{"formula": "IrSi", "sg": "Pnma", "case": "free-standing 1.66 nm thick (101) film, 24 atomic layers, both faces Ir-terminated and cut 0.21 Å above the next Si layer, 300 K, current along [010]", "xc": "PBEsol + non-self-consistent spin-orbit coupling on rescaled r2SCAN geometries", "remark": "not checked against measurements; functionals differ widely on its moments", "ballistic Landauer conductance per unit width at μ − EF = -0.2 eV [G₀/nm]": 8.80, "ballistic Landauer conductance per unit width at μ − EF = -0.1 eV [G₀/nm]": 10.8, "ballistic Landauer conductance per unit width at μ − EF = +0.1 eV [G₀/nm]": 14.0, "ballistic Landauer conductance per unit width at μ − EF = +0.2 eV [G₀/nm]": 12.6}
{"formula": "TiSi2", "sg": "Fddd", "case": "self-supporting film (orientation (111), thickness 0.87 nm), a the shortest and c the longest lattice parameter, 14-atomic-layer film, Si-terminated top and bottom by a cut 0.28 Å above the next Si layer, O coverage of 4.4 atoms/nm² as an ordered layer on the top face, temperature 300 K, transport direction [10-1]", "xc": "PBEsol on rescaled r2SCAN geometries", "remark": "not checked against measurements; partly reconstructed from the ideal cut", "Sharvin conductance per unit width [G₀/nm]": 3.99, "Sharvin conductance per unit cross section GSh/A [×10¹⁵ S/m²]": 0.358, "specific ballistic conductance (G/A) divided by its bulk value": 0.611, "conductivity normalised by its bulk value at the same constant τ": 0.275}
{"formula": "MoP", "sg": "P-6m2", "case": "self-supporting film (orientation (10-10), thickness 0.84 nm), asymmetric slab of 6 atomic layers, ordered O adlayer of 9.7 atoms/nm² on the P-terminated top surface, T = 300 K, transport along [0001]", "xc": "RPBE on rescaled r2SCAN geometries", "remark": "not checked against measurements; very sensitive to the Fermi level", "ballistic Landauer conductance per unit width at μ − EF = -0.2 eV [G₀/nm]": 8.18, "ballistic Landauer conductance per unit width at μ − EF = -0.1 eV [G₀/nm]": 6.26, "ballistic Landauer conductance per unit width at μ − EF = +0.1 eV [G₀/nm]": 4.01, "ballistic Landauer conductance per unit width at μ − EF = +0.2 eV [G₀/nm]": 4.22}
{"formula": "Pt2Si", "sg": "I4/mmm", "case": "free-standing 0.61 nm thick (112) film, 3 atomic layers, 300 K, current along [1-10]", "xc": "PBEsol + non-self-consistent spin-orbit coupling on rescaled r2SCAN geometries", "remark": "not checked against measurements", "Sharvin conductance per unit width [G₀/nm]": 2.32, "Sharvin conductance per unit cross section GSh/A [×10¹⁵ S/m²]": 0.295, "specific ballistic conductance (G/A) divided by its bulk value": 0.573, "conductivity normalised by its bulk value at the same constant τ": 0.301}
{"formula": "TaAs", "sg": "I41md", "case": "self-supporting film (orientation (001), thickness 1.17 nm), 8 atomic layers thick, inequivalent surfaces, Ta-terminated top covered by an ordered hydrogen overlayer at 8.4 atoms nm⁻², T = 300 K, current ∥ the more conductive in-plane ⟨100⟩ axis", "xc": "PBEsol + non-self-consistent spin-orbit coupling on rescaled r2SCAN geometries", "remark": "not checked against measurements", "Sharvin conductance per unit width [G₀/nm]": 6.55, "Sharvin conductance per unit cross section GSh/A [×10¹⁵ S/m²]": 0.436, "specific ballistic conductance (G/A) divided by its bulk value": 13.2, "conductivity normalised by its bulk value at the same constant τ": 11.8}